DFT results

* aqueous SiF3-OSi(OH)3 + HF2⁻ reaction (Si–O cleavage, SiO2 cluster model), 1 extra explicit H2O, 1 M etchant, associative mechanism: ωB97M-V/SMD//B3LYP-D4 (remark: this method missed its lab check; with so few waters the separated reactants lie too high, so the etchant seems too reactive) reactant-complex free energy at 25 °C, referenced to the free reactants 2.6 kJ mol⁻¹, ΔG_TS1 relative to the sum of the isolated reactants (Si–F bond making, T = 25 °C) 4.8 kJ mol⁻¹, ΔG for forming the first intermediate, an adduct, from the separate reactants at 25 °C -31.3 kJ mol⁻¹, relative Gibbs energy of TS2 (Si-F formation and H transfer, 25 °C, separated reactants = 0) -3.6 kJ mol⁻¹, Gibbs free energy of the second intermediate (adduct) relative to the separated reactants at 25 °C -14.3 kJ mol⁻¹, G(TS3, H transfer) − G(isolated reactants) at 25 °C 1.1 kJ mol⁻¹
* aqueous cleavage of the Ge-Si bond of GeH2-Si on an edge of a ten-atom cage cut from silicon and capped with H, as on a (100) face, with Si elsewhere (a cluster model of SiGe) by water, direct mechanism in pure water, no adduct, 3 extra explicit H2O: ωB97M-V/SMD//B3LYP-D4 (remark: this method missed its lab check) reactant-complex free energy at 25 °C, referenced to the free reactants 17.6 kJ mol⁻¹, relative Gibbs energy ΔG of the intermediate (bond cleaved, incoming group bound to the central atom, 25 °C, separated reactants as zero) 161.8 kJ mol⁻¹, Gibbs energy ΔG of the post-reactive complex relative to the reactants at infinite separation (25 °C) 46.0 kJ mol⁻¹
* Si–O bond-breaking reaction of the SiO2 model cluster Si(OSiH3)(OH)2-OH with HF and HCl in water, associative reaction path, 1 M etchant as a preformed complex, 3 added explicit waters: ωB97M-V/C-PCM//B3LYP-D4 (remark: this method missed its lab check) reactant-complex free energy at 25 °C, referenced to the free reactants 13.9 kJ mol⁻¹, free energy of activation from the separated reactants to the first transition state at 25 °C (Si–F bond formation with 3 hydrogen transfers) 63.2 kJ mol⁻¹, ΔG for forming the first intermediate, an adduct, from the separate reactants at 25 °C 19.5 kJ mol⁻¹, Gibbs free energy of the second intermediate (adduct) relative to the separated reactants at 25 °C 17.4 kJ mol⁻¹, ΔG of TS2 vs. separated reactants (Si–O cleavage, 25 °C) 20.8 kJ mol⁻¹, Gibbs energy ΔG of the post-reactive complex relative to the reactants at infinite separation (25 °C) -13.5 kJ mol⁻¹
* Ge-O bond scission by aqueous OH⁻ in GeF3-OSi(OH)3 (a model cluster for Ge silicate), explicit solvation by 3 further H2O, 1 mol dm⁻³ etchant, by an associative mechanism: r2SCAN-D4/SMD//B3LYP-D4 (remark: this method missed its lab check) reactant-complex free energy at 25 °C, referenced to the free reactants -34.3 kJ mol⁻¹, ΔG for forming the first intermediate, an adduct, from the separate reactants at 25 °C -75.4 kJ mol⁻¹, Gibbs free energy of the second intermediate (adduct) relative to the separated reactants at 25 °C -140.1 kJ mol⁻¹, TS3 free energy referenced to the free reactants (Ge-O bond making, 25 °C) -118.8 kJ mol⁻¹, Int3 adduct free energy vs. free reactants (25 °C) -134.1 kJ mol⁻¹, free energy of the adduct INT4 relative to the isolated reactants at 25 °C -109.4 kJ mol⁻¹
* Si-O bond breaking by HF (aqueous, SiO_xN_y cluster model Si(NHSiH3)(OSiH3)(OH)-OSiH3), explicit solvation by 3 further H2O, 1 mol dm⁻³ etchant, by an associative mechanism: r2SCAN-D4/SMD//B3LYP-D4 (remark: this method missed its lab check) reactant-complex free energy at 25 °C, referenced to the free reactants 14.4 kJ mol⁻¹
* aqueous H3O⁺-assisted H2O2 oxidation of the Si-Si bond of SiH(SiH3)2-SiH3, a cluster model for silicon, microsolvated by 3 additional waters, 1 M etchant with its components preassociated, oxidation in a single step: PBE0-D3(BJ)/SMD//B3LYP-D4 (remark: this method missed its lab check) reactant-complex free energy at 25 °C, referenced to the free reactants 24.3 kJ mol⁻¹, ΔG‡ (separated-reactant reference), 2 Si-O bonds form while Si-Si and O-O break and 3 H transfer, 25 °C 127.1 kJ mol⁻¹
* aqueous AlF2(H2O)-OAl(OH)2(H2O) + OH⁻ reaction (Al–O cleavage, Al2O3 cluster model), explicit solvation by 3 extra waters, 1 molar etchant, hydrolytic mechanism: ωB97M-V/C-PCM//B3LYP-D4 (remark: this method missed its lab check; includes the metal's uptake of water; the metal may hold too few waters; forms with a further bridge, which can be much lower, were left out) reactant-complex free energy at 25 °C, referenced to the free reactants -85.4 kJ mol⁻¹
* H3PO4-assisted hydrolysis of the Si–H bond of the silicon cluster model Si(SiH3)2F-H in aqueous solution, explicit solvation by 3 further H2O, 1 mol dm⁻³ etchant, by an associative mechanism: ωB97M-V/SMD//B3LYP-D4 (remark: this method missed its lab check) reactant-complex free energy at 25 °C, referenced to the free reactants 10.4 kJ mol⁻¹, ΔG_TS1 relative to the sum of the isolated reactants (Si–O bond making, T = 25 °C) 86.5 kJ mol⁻¹, ΔG for forming the first intermediate, an adduct, from the separate reactants at 25 °C 63.1 kJ mol⁻¹, Gibbs free energy of the second intermediate (adduct) relative to the separated reactants at 25 °C 65.3 kJ mol⁻¹, free energy of the third TS referenced to infinitely separated reactants (Si–H breaks and H transfer) at 25 °C 86.6 kJ mol⁻¹, Gibbs energy ΔG of the post-reactive complex relative to the reactants at infinite separation (25 °C) -45.8 kJ mol⁻¹
* aqueous oxidation of the Si-As bond of SiH2(OH)-AsH2 (a cluster model of arsenic-doped silicon) by ClO⁻, concerted oxidation with 3 additional explicit waters, etchant concentration 1 mol L⁻¹: r2SCAN-D4/SMD//B3LYP-D4 (remark: this method missed its lab check) reactant-complex free energy at 25 °C, referenced to the free reactants 11.9 kJ mol⁻¹, Gibbs energy of the transition state relative to the separated reactants (Si-O forms, As-O forms, Si-As breaks and O-Cl breaks, 25 °C) 32.6 kJ/mol, Gibbs energy ΔG of the post-reactive complex relative to the reactants at infinite separation (25 °C) -342.3 kJ mol⁻¹
* the aqueous cleavage of the Si-N bond of Si(NH2)2(OH)-NHSiH3 (a cluster model of silicon nitride) by F⁻, 4 further explicit waters, etchant at 1 mol/L, associative path: ωB97M-V/SMD//B3LYP-D4 (remark: this method missed its lab check) reactant-complex free energy at 25 °C, referenced to the free reactants 12.1 kJ mol⁻¹, ΔG_TS1 relative to the sum of the isolated reactants (Si–F bond making, T = 25 °C) 45.8 kJ mol⁻¹, ΔG for forming the first intermediate, an adduct, from the separate reactants at 25 °C 27.2 kJ mol⁻¹, ΔG of TS2 vs. separated reactants (H transfer, 25 °C) 64.7 kJ mol⁻¹, Gibbs free energy of the second intermediate (adduct) relative to the separated reactants at 25 °C 57.4 kJ mol⁻¹, Gibbs energy ΔG of the post-reactive complex relative to the reactants at infinite separation (25 °C) 5.7 kJ mol⁻¹
* B–O bond cleavage in B(OH)2-OSi(OH)3 (a borosilicate glass cluster model) by HF2⁻ in aqueous solution, explicit solvation by 6 further H2O, 1 mol dm⁻³ etchant, by an associative mechanism: ωB97M-V/SMD//B3LYP-D4 (remark: this method missed its lab check) reactant-complex free energy at 25 °C, referenced to the free reactants 5.6 kJ mol⁻¹, ΔG_TS1 relative to the sum of the isolated reactants (B–F bond making, T = 25 °C) 33.5 kJ mol⁻¹, ΔG for forming the first intermediate, an adduct, from the separate reactants at 25 °C 7.8 kJ mol⁻¹, Gibbs free energy of the second intermediate (adduct) relative to the separated reactants at 25 °C 19.7 kJ mol⁻¹, Gibbs free energy of TS3 (B-O bond cleavage) relative to the separated reactants at 25 °C 30.4 kJ mol⁻¹, Gibbs energy ΔG of the post-reactive complex relative to the reactants at infinite separation (25 °C) 11.6 kJ mol⁻¹
* breaking of the Si-N bond by F⁻(aq) in silicon nitride modeled as the cluster Si(OH)3-NHSi(NH2)3, explicit solvation by 3 further H2O, 1 mol dm⁻³ etchant, by an associative mechanism: PBE0-D3(BJ)/SMD//B3LYP-D4 (remark: this method missed its lab check) reactant-complex free energy at 25 °C, referenced to the free reactants 11.4 kJ mol⁻¹, ΔG_TS1 relative to the sum of the isolated reactants (Si–F bond making, T = 25 °C) 49.7 kJ mol⁻¹, ΔG for forming the first intermediate, an adduct, from the separate reactants at 25 °C 41.3 kJ mol⁻¹, TS2 free energy vs. free reactants (2 H transfers, 25 °C) 70.6 kJ mol⁻¹, Gibbs free energy of the second intermediate (adduct) relative to the separated reactants at 25 °C 50.9 kJ mol⁻¹, Gibbs free energy of TS3 (Si-N bond cleavage) relative to the separated reactants at 25 °C 58.7 kJ mol⁻¹
* Si–O bond cleavage by aqueous HF2⁻ in the low-k organosilicate cluster model Si(CH3)(OH)2-OSiH3, explicit solvation by 4 further H2O, 1 mol dm⁻³ etchant, by an associative mechanism: r2SCAN-D4/SMD//B3LYP-D4 (remark: this method missed its lab check) reactant-complex free energy at 25 °C, referenced to the free reactants 6.5 kJ mol⁻¹, ΔG_TS1 relative to the sum of the isolated reactants (Si–F bond making, T = 25 °C) 48.3 kJ mol⁻¹, Gibbs free energy of the intermediate (adduct) relative to the separated reactants at 25 °C 41.1 kJ mol⁻¹, ΔG(separated reactants → TS2) for Si–O bond cleavage with transfer of hydrogen at 25 °C 45.9 kJ mol⁻¹, Gibbs energy ΔG of the post-reactive complex relative to the reactants at infinite separation (25 °C) 8.5 kJ mol⁻¹
* In-O bond scission by aqueous HF2⁻ in In(OH)2(H2O)-OSi(OH)3 (a model cluster for In silicate), 1 M etchant, 3 more waters treated explicitly, bond from the metal to the incoming group forms first: PBE0-D3(BJ)/SMD//B3LYP-D4 (remark: this method missed its lab check; includes the metal's uptake of water; the metal may hold too few waters; forms with a further bridge, which can be much lower, were left out) reactant-complex free energy at 25 °C, referenced to the free reactants -41.2 kJ mol⁻¹, ΔG_TS1 relative to the sum of the isolated reactants (In–F bond making, T = 25 °C) -13.4 kJ mol⁻¹, ΔG for forming the first intermediate, with the bond unbroken and a new non-water ligand on the metal, from the separate reactants at 25 °C -54.8 kJ mol⁻¹, G(TS2) − ΣG(isolated reactants) for the In–F bond-forming step at 25 °C -18.5 kJ mol⁻¹, ΔG(separated reactants → Int2) at 25 °C, with the bond still intact and a new ligand other than water on the metal -55.1 kJ mol⁻¹, TS3 Gibbs energy vs. free reactants (2 H transfers, 25 °C) -41.1 kJ mol⁻¹
* aqueous cleavage of the Si-C bond of SiF3-C≡CH (a cluster model of a low-k film, as made or after a plasma) by acid hydrolysis with H3O⁺, explicit solvation by 3 further H2O, 1 mol dm⁻³ etchant, by an associative mechanism: LC-ωPBE-D3(BJ)/SMD//B3LYP-D4 (remark: this method missed its lab check; probably too high, as the hydronium must stay beside the bond) reactant-complex free energy at 25 °C, referenced to the free reactants 35.1 kJ mol⁻¹, free energy of activation from the separated reactants to the first transition state at 25 °C (Si–O bond formation with 2 hydrogen transfers) 80.4 kJ mol⁻¹, Gibbs free energy of the intermediate (adduct) relative to the separated reactants at 25 °C 49.1 kJ mol⁻¹, Gibbs free energy of TS2 (Si–C bond cleavage with H transfer) relative to the separated reactants at 25 °C 127.2 kJ mol⁻¹, Gibbs energy ΔG of the post-reactive complex relative to the reactants at infinite separation (25 °C) -23.0 kJ mol⁻¹
* aqueous cleavage of the Si-C bond of Si(OH)2-CH2 in the ring Si(OH)2CH2(SiH2CH2) (a cluster model of SiC or SiCO) by HF, explicit solvation by 3 further H2O, 1 mol dm⁻³ etchant, by an associative mechanism: PBE0-D3(BJ)/SMD//B3LYP-D4 (remark: this method missed its lab check) reactant-complex free energy at 25 °C, referenced to the free reactants 18.3 kJ mol⁻¹, ΔG at 25 °C from the separated reactants to the first transition state (Si–F bond formation with hydrogen transfer) 66.4 kJ mol⁻¹, Gibbs free energy of the intermediate (adduct) relative to the separated reactants at 25 °C 64.3 kJ mol⁻¹, G(TS2) − ΣG(isolated reactants) for Si–C breaking with 2 H transfers at 25 °C 95.2 kJ mol⁻¹, Gibbs energy ΔG of the post-reactive complex relative to the reactants at infinite separation (25 °C) -160.1 kJ mol⁻¹